Simulation summary

Re4As5S4 in F-43m, (100) surface by DFT (r2SCAN) (remark: on (100), N next to Re, H to As) => r2SCAN E$_{act}$ for NH$_{3}$_ads dissociation 1.41 eV, kinetic barrier to dissociative adsorption of NH$_{3}$ gas with the r2SCAN meta-GGA 0.21 eV, r²SCAN co-adsorption energy of adjacent NH$_{3}$ fragments -0.18 eV, E$_{TS}$ for NH$_{3}$ dissociation in r2SCAN 0.214 eV
hexagonal CuDySn in P6$_{3}$mc, hexagonal by DFT (r2SCAN) => cell volume per atom 21.3 Å3/atom
rhombohedral Ag$_{2}$Br$_{6}$Hf in R$\bar{3}$, rhombohedral, (01$\bar{1}$2)-oriented surface by r²SCAN+D4 => surface formation energy 0.16 J m-2
orthorhombic HPt$_{10}$Zr$_{7}$ in Cmce, orthorhombic, spin polarisation off by DFT (r2SCAN) => cell volume per atom 17.3 Å3/atom
trigonal AlNOZn in P3m1, trigonal by DFT (r2SCAN) => G-modulus 86 GPa, elastic modulus 222 GPa
Er2O2Se in P-3m1 by hybrid DFT (HSE06) (remark: 4f levels left out) => theoretical minimum vertical gap between the valence and conduction bands 3.22 eV
hexagonal Tl$_{3}$AsO$_{4}$ (thallium(I) arsenate) in P6$_{3}$, hexagonal by r²SCAN+rVV10 => crystal density 7.93 g/cm^3, energy relative to the most stable decomposition products -80 meV atom⁻¹, cohesion energy 3.89 eV per atom
tetragonal CoGa$_{2}$Mn in P4/mmm, tetragonal by DFT (r2SCAN) => G-modulus 69 GPa, elastic modulus 173 GPa